LDA predicts that rhombohedral ordered CoGe$_{0.25}$Si$_{0.75}$ [R3] (8 GPa) has a change in volume of -3.044 %.
PBEsol gives tetragonal Ni$_3$Ag$_3$Sn$_2$ [P4mm] (4 GPa) a change in volume of -2.788 %.
LDA predicts that trigonal Sn$_6$C$_5$Ge [P3m1] (4 GPa) has a change in volume of -3.164 %.
r²SCAN predicts that hexagonal LuLaRu$_6$Si$_4$ [P6/mmm] (3 GPa) has a change in volume of -1.500 %.
PBE+D3(BJ) predicts that AlBi₂Cl₂Pd₃ [I4̄m2, no. 119] (at a pressure of 2 GPa) has a change in volume of -3.937 %.
PBE gives rhombohedral ordered Mg$_{0.5}$Cd$_{0.5}$SnO$_3$ [R3] (3 GPa) a change in volume of -2.212 %.
PBE predicts that trigonal InGaAlN$_3$ [P3m1] (1.5 GPa) has a change in volume of -0.928 %.
PBE gives tetragonal LaIrGe$_3$ [I4mm] (2 GPa) a change in volume of -1.850 %.
PBE+D3(BJ) gives hexagonal AlB$_5$P$_6$ [P-62m] (2 GPa) a change in volume of -5.456 %.
PBEsol gives tetragonal InGaO$_3$ [I4/mcm] (2.5 GPa) a change in volume of -1.534 %.
PBEsol predicts that rhombohedral WMoN [R3m] (1.5 GPa) has a change in volume of -0.424 %.
PBE gives tetragonal Sn$_3$Zn$_3$As$_4$ [P-42m] (1 GPa) a change in volume of -2.018 %.
PBE gives rhombohedral Sb [R-3m] (at 8 GPa) a change in volume of -14.34 %.
PBE predicts that VWN2 [R-3m] (at 20 GPa) (remark: doubtful) has a change in volume of -5.164 %.
PBEsol gives Zn8S7Se [P3m1] (at 15 GPa) a change in volume of -13.26 %.
rev-vdW-DF2 gives trigonal SnReS$_4$ [P3m1] (1.5 GPa) a change in volume of -3.682 %.
PBEsol predicts that tetragonal Sr$_2$TiSnO$_6$ [P4/mmm] (4 GPa) has a change in volume of -2.210 %.
PBE predicts that tetragonal CuInO$_2$ [P4mm] (3 GPa) has a change in volume of -6.738 %.
PBEsol gives Ni3Cu3Sn2 [R3m] (at 5 GPa) a change in volume of -2.834 %.
rev-vdW-DF2 predicts that hexagonal B$_6$N$_5$P [P-62m] (4.5 GPa) has a change in volume of -9.075 %.
PBEsol predicts that orthorhombic GaVS$_4$ [Cmmm] (10 GPa) has a change in volume of -8.671 %.
PBE+D3(BJ) predicts that tetragonal SnMgO$_2$ [P4mm] (2 GPa) has a change in volume of -7.634 %.
PBE predicts that rhombohedral Mo$_2$RhNiAl$_4$ [R-3m] (4 GPa) has a change in volume of -2.284 %.
PBEsol gives Pb2SnTiO6 [P4/mmm] (at 12 GPa) a change in volume of -5.778 %.
r²SCAN gives trigonal ordered HfW$_{0.5}$Mo$_{1.5}$N$_3$ [P3m1] (6 GPa) a change in volume of -1.765 %.
PBEsol predicts that rhombohedral RuCoSi$_4$ [R-3m] (4 GPa) has a change in volume of -2.025 %.
PBE+D3(BJ) predicts that tetragonal CdSnMgO$_3$ [P4mm] (2 GPa) has a change in volume of -3.282 %.
PBEsol gives rhombohedral MnFeTi$_2$O$_6$ [R3] (1.5 GPa) a change in volume of -0.851 %.
PBE gives rhombohedral ordered Mg$_{0.4}$Zn$_{0.6}$O [R-3m] (6 GPa) a change in volume of -3.412 %.
rVV10 predicts that trigonal GeBi$_3$InTe$_7$ [P3m1] (2 GPa) has a change in volume of -4.809 %.
PBEsol gives hexagonal ordered ScIn$_{0.5}$Ga$_{0.5}$O$_3$ [P-6m2] (1.5 GPa) a change in volume of -0.817 %.
PBE predicts that tetragonal RuMo$_4$ [I4/mmm] (4.5 GPa) has a change in volume of -1.691 %.